Computed values

HSE06 predicts that Y$_{2}$CrO$_{5}$ (space group Pnma) has a maximum magnitude of the atomic-sphere moment μ(Cr) of 1.58 μ_B.